Task: estimate the HSE06-D3(BJ)//r2SCAN+rVV10 result for the reaction O-SiMe3* + Hf(NEtMe)4 → O-Hf(NEtMe)3* + SiMe3(NEtMe) (inhibitor's displacement; following O-H* + SiMe3(NMe2) → O-SiMe3* + HNMe2; the grafted Si is bonded to one O of the surface) on α-cristobalite SiO2(101) with 4.9 single silanols per nm² (1.63 nm² cell) (remark: not checked against measurements; a higher saddle may lie on the way).
Answer: energy barrier measured from the adsorbed state 2.55 eV and ΔETS with reactants at infinite separation as reference 1.36 eV

Task: estimate the optB88-vdW//r2SCAN+rVV10 result for the reaction O-H* + Mo(C6H6)2 → O-Mo(C6H6)(C6H6·H)* on β-Si₃N₄(0001) with surface group densities of 6.0 nm⁻² (OH) and 6.0 nm⁻² (NH) (lateral cell area: 1.50 nm²) (remark: r2SCAN+rVV10 missed its lab check on barriers; a lower path may exist; the slab has a lower form).
Answer: reaction barrier from the adsorbed state 1.41 eV

Task: estimate the rev-vdW-DF2//r2SCAN+rVV10 result for the etch step *PtF5 + *F → PtF6(g) (the Pt is an adatom, and takes F from the terrace) on Pt(111) with a terrace F density of 8.4 per nm² (lateral cell area of 1.07 nm²) (remark: not checked against measurements; its electronic state is in doubt).
Answer: forward activation energy, relative to the initial state (IS) 0.97 eV and energy barrier of the back reaction from the adsorbed products 0.95 eV

Task: estimate the rev-vdW-DF2//r2SCAN+rVV10 result for the etch step (*Si)2(*SiH)SiF + HF(g) + HF(g) → (*Si)2SiF2 + *SiH2 + HF(g) (HF breaking the Si-Si dimer bond, with a second HF as the proton's relay) on Si(100)-(2×1), with one H on each dimer atom (1.18 nm² cell) (remark: r2SCAN+rVV10 missed its lab check on barriers).
Answer: energy barrier from the adsorbed state 1.29 eV and saddle-point energy relative to the separated reactants 0.65 eV

Q: What does HSE06-D3(BJ)//r2SCAN+rVV10 give for the reaction C4H10O3P* + H2 → BuPO3H2 + H* at a full inhibitor layer of butylphosphonic acid (bound by BuPO3H2 + OH* → PC4H10O3* + H2O; 5.4 per nm²) on a-Al₂O₃ with a surface OH coverage of 7.2 per nm² (lateral cell area: 1.11 nm²) (remark: r2SCAN+rVV10 missed its lab check on layers' densities and losses; a higher saddle may lie on the way; one patch of a glass that a learned potential made; the reference surface relaxed to a lower form; the slab has a lower form)?
A: The reaction barrier from the adsorbed state is 1.93 eV and the ΔE‡ relative to the separated reactants is 1.83 eV.

Q: What does RPBE//r2SCAN+rVV10 give for the ligand transfer F* + GeCl4 → Cl* + GeFCl3, which hands Cl to a top Hf atom (originally bonded to 5 F and 3 O) on HfO₂(1̄11) (monoclinic, fluorinated surface, 18.3 F/nm²) (lateral cell area of 1.31 nm²) (remark: r2SCAN+rVV10 missed its lab check on barriers; the starting site has a lower form; the surface is metastable, as it has a lower form)?
A: The energy barrier from the adsorbed state is 1.59 eV, the saddle-point energy relative to the separated reactants is 1.94 eV and the energy barrier of the back reaction from the adsorbed products is 0.23 eV.

Q: What does r2SCAN+rVV10 give for the reaction C2H4(g) → C2H4* (addition to dangling bonds; one C atom bonds to each site) at two neighbouring top atoms (bare Si and bare Si) on otherwise hydrogen-covered 4H-SiC(0001) (0.98 nm² slab cell) (remark: this method missed its lab check on barriers; a spin crossing wasn't calculated; no saddle was found)?
A: The activation energy relative to the initial point of the path is 0.00 eV.

Q: What does HSE06-D3(BJ)//r2SCAN+rVV10 give for the reaction Ge-H* + SiMe3(NMe2) → Ge-SiMe3* + HNMe2 (ligand exchange on a hydrogen-ended surface) on Ge(100)-(2×1), with one H on each dimer atom (1.28 nm² cell) (remark: not checked against measurements)?
A: The energy barrier measured from the adsorbed state is 0.78 eV, the ΔETS with reactants at infinite separation as reference is 0.19 eV, the reverse barrier height with respect to the products in their adsorbed state is 0.88 eV and the max(Ej − Ei) over all states i and later states j of the reaction path, including the desorbed state is 0.78 eV.

Task: estimate the r2SCAN+rVV10 result for the ligand transfer F* + Hhfac → hfac* + HF, which hands hfac to a top Hf atom (originally bonded to 6 F) on amorphous HfOF₂ model (lateral cell area of 1.39 nm²) (remark: this method missed its lab check on barriers; a higher saddle may lie on the way; one site of one small amorphous model; the barrier may be largely the molecule's release from another site).
Answer: energy barrier from the adsorbed state 1.37 eV, saddle-point energy relative to the separated reactants -0.48 eV, energy barrier of the back reaction from the adsorbed products 0.30 eV and largest cumulative energy rise from any state to a later one on the reaction and desorption pathway 1.72 eV

Task: estimate the RPBE//r2SCAN+rVV10 result for the etch step (*Si)2GeF2 + HF(g) + H2O(g) → (*Si)GeF3 + *SiH + H2O(g) (HF breaking the Ge-Si back bond, with H2O as the proton's relay; once the site has reacted with 1 HF) on (100)-(2×1) Si₀.₅Ge₀.₅ with one H on each dimer atom (Ge site with initial d(Ge–F) = 1.74, 1.76 Å and d(Ge–Si) = 2.39, 2.39 Å, 1.22 nm² supercell) (remark: r2SCAN+rVV10 missed its lab check on barriers; a lower path may exist; one random arrangement of the alloy).
Answer: energy barrier from the adsorbed state 1.97 eV, saddle-point energy relative to the separated reactants 1.70 eV and energy barrier of the back reaction from the adsorbed products 1.29 eV

Q: What does RPBE//r2SCAN+rVV10 give for the etch step NF3(g) → F (on 2 Cu) + NF2 (on 2 Cu) (NF3 breaking its N-F bond) on bare Cu(110) surface (lateral cell area of 1.08 nm²) (remark: not checked against measurements)?
A: The energy barrier from the adsorbed state is 0.13 eV, the saddle-point energy relative to the separated reactants is 0.45 eV, the activation energy of the reverse reaction is 2.06 eV and the overall activation energy, taken as the largest climb from any state to a later one is 0.45 eV.

Q: What does rev-vdW-DF2//r2SCAN+rVV10 give for the etch step HCl(g) → Cl (on 1 Ti) + H (on 1 O) (HCl splitting its H-Cl bond, starting over Ti and O) on pristine (101) facet of anatase TiO₂ (lateral cell area of 1.16 nm²) (remark: not checked against measurements)?
A: The energy barrier from the adsorbed state is 0.03 eV, the saddle-point energy relative to the separated reactants is -0.46 eV and the activation energy of the reverse reaction is 0.43 eV.